DFT results

| compound | case | functional | remark | stable charge across the gap of Si0.75Ge0.25 [e] |
|---|---|---|---|---|
| Sb on Si's site near the interface of pseudomorphic Si0.75Ge0.25 on Si(001) | Δz = 2.0 Å into Si from interface 1, site with coordination 4 (all Si) | r2SCAN meta-GGA | one site in one model; shallow levels aren't counted | 1 |